Calculated properties

monoclinic ordered Sn0.3125Ge0.6875 [Cm, No. 8] | HSE12 | mean density of states in a window of roughly ±0.4 eV centred on EF: 0.035 states/eV per atom
monoclinic In3LaMg3Y2Zn6 [C2, No. 5] | r²SCAN | mean density of states in a window of roughly ±0.4 eV centred on EF: 0.451 states/eV per atom | mixing energy relative to MgLaZn2In and MgYZn2In in the F222 structure: 2.524 meV per atom
monoclinic Ba15Bi4LaSe8 [Pm, No. 6] | MS-PBEl | mean density of states in a window of roughly ±0.4 eV centred on EF: 0.679 states/eV per atom
Zr2PtPdAl2 [P-6m2] | GGA-PBEsol | mean density of states in a window of roughly ±0.4 eV centred on EF: 0.592 states/eV per atom
tetragonal Ca4InSb [P4/mmm, No. 123], Sb_Ca⁰ center, 24-atom cell | HSE | mean density of states in a window of roughly ±0.4 eV centred on EF: 0.316 states/eV per atom
tetragonal Hf5ScSi4 [P4/m, No. 83], Vac_Si⁰ center, 40-atom cell | GGA-PBEsol | mean density of states in a window of roughly ±0.4 eV centred on EF: 0.761 states/eV per atom
trigonal Hf2S4Se2Ta [P-3m1, No. 164], Sb_S center (site 2 of 2), 1 in 16 | TM | mean density of states in a window of roughly ±0.4 eV centred on EF: 0.296 states/eV per atom
Ir7In [Fm-3m], neutral Ir vacancy (next to 2 In and 10 Ir), 32-atom cell | r²SCAN | mean density of states in a window of roughly ±0.4 eV centred on EF: 0.762 states/eV per atom
tetragonal Al3MoTi4 [P4/mmm, No. 123], Pb_Al center (site 2 of 3), 1 in 12 | r²SCAN+SOC | mean density of states in a window of roughly ±0.4 eV centred on EF: 0.757 states/eV per atom
enargite-type Cu3S4Sb, Ta_Sb center, 1 in 4 | r²SCAN | mean density of states in a window of roughly ±0.4 eV centred on EF: 0.175 states/eV per atom
hexagonal Rh6VW [P-6m2, No. 187], N_i⁰ center, 24-atom cell | GGA-PBEsol | mean density of states in a window of roughly ±0.4 eV centred on EF: 0.743 states/eV per atom
rhombohedral Cu6Ta7 [R-3m, No. 166] | HSE | mean density of states in a window of roughly ±0.4 eV centred on EF: 0.546 states/eV per atom
MnAl6 [Cmcm], Cd substituting for Al (site 1 of 3), 1 in 36 | GGA-PBEsol | mean density of states in a window of roughly ±0.4 eV centred on EF: 0.371 states/eV per atom
rhombohedral Hf2Sc2Zr [R-3m, No. 166] | GGA-PBEsol | mean density of states in a window of roughly ±0.4 eV centred on EF: 1.460 states/eV per atom
Ti2Rh6B [Fm-3m], Ta substituting for Ti, 1 in 8 | r²SCAN | mean density of states in a window of roughly ±0.4 eV centred on EF: 0.517 states/eV per atom
orthorhombic AlCu3Ni4 [Pmm2, No. 25], Ni_Al⁰ center, 32-atom cell | r²SCAN+rVV10 | mean density of states in a window of roughly ±0.4 eV centred on EF: 0.866 states/eV per atom
orthorhombic AgCu4Ti3 [Pmm2, No. 25], Vac_Ag⁰ center, 32-atom cell | r²SCAN+SOC | mean density of states in a window of roughly ±0.4 eV centred on EF: 0.797 states/eV per atom
monoclinic Ga9Ir2Y3 [C2/m, No. 12], Si_Ga center (8-fold site), 1 in 18 | GGA-PBEsol | mean density of states in a window of roughly ±0.4 eV centred on EF: 0.260 states/eV per atom
delta-NW [P-6m2, No. 187], F_N center, 5.56% F | r²SCAN+SOC | mean density of states in a window of roughly ±0.4 eV centred on EF: 0.434 states/eV per atom
orthorhombic AlCa3Mg2 [Cmmm, No. 65], Vac_Al⁰ center, 36-atom cell | r²SCAN+D3(BJ)-ATM | mean density of states in a window of roughly ±0.4 eV centred on EF: 0.659 states/eV per atom
PtCu2Ag3 [Cm] | DFT-LDA | mean density of states in a window of roughly ±0.4 eV centred on EF: 0.332 states/eV per atom
tetragonal CaP2Pd4 [P42/mnm, No. 136] | MS-B86bl | mean density of states in a window of roughly ±0.4 eV centred on EF: 0.496 states/eV per atom
rhombohedral AlPd2Sr [R-3m, No. 166], Ca_Sr center, 1 in 8 | GGA-PBEsol | mean density of states in a window of roughly ±0.4 eV centred on EF: 0.443 states/eV per atom
CCr2Ga MAX phase, Sb_Ga center, 1 in 8 | MVS | mean density of states in a window of roughly ±0.4 eV centred on EF: 0.734 states/eV per atom | spin polarization ratio near the Fermi energy: 51.98 % | cell spin magnetic moment: 29.09 Bohr magnetons | maximum local spin moment: 2.114 Bohr magnetons
cubic B12BaY [Fm-3m, No. 225] | GGA-PBEsol | mean density of states in a window of roughly ±0.4 eV centred on EF: 0.071 states/eV per atom
Y2Sc5N7 [Immm], Zr substituting for Y, 1 in 4 | GGA-PBEsol | mean density of states in a window of roughly ±0.4 eV centred on EF: 0.082 states/eV per atom
Sc4SiAsS2 [P2/m], P substituting for As, 1 in 4 | r²SCAN | mean density of states in a window of roughly ±0.4 eV centred on EF: 0.267 states/eV per atom
tetragonal CoCr4InSe8 [I-4m2, No. 119] | GGA-PBEsol | mean density of states in a window of roughly ±0.4 eV centred on EF: 0.432 states/eV per atom | spin polarization ratio near the Fermi energy: 75.14 % | maximum local spin moment: 2.870 Bohr magnetons
tetragonal ordered Hf0.25Zr0.75WAg [I4mm, No. 107] | r²SCAN+SOC | mean density of states in a window of roughly ±0.4 eV centred on EF: 0.511 states/eV per atom
tetragonal Ni3Pt2 [I4/mmm, No. 139], Ga_Pt center, 1 in 10 | r²SCAN | mean density of states in a window of roughly ±0.4 eV centred on EF: 1.050 states/eV per atom | spin polarization ratio near the Fermi energy: -60.02 % | cell spin magnetic moment: 13.55 Bohr magnetons | maximum local spin moment: 0.852 Bohr magnetons
hexagonal La5Pb3Sb [P63/mcm, No. 193], Sn_Pb center, 16.7% Sn | vdW-DF3-opt1 | mean density of states in a window of roughly ±0.4 eV centred on EF: 0.872 states/eV per atom
rhombohedral ordered Sn0.5Ge0.125Si0.375 [R3m, No. 160] | HSE (remark: doubtful: the average over energy may be far from the value at the Fermi level itself, and can even change the other way) | mean density of states in a window of roughly ±0.4 eV centred on EF: 0.145 states/eV per atom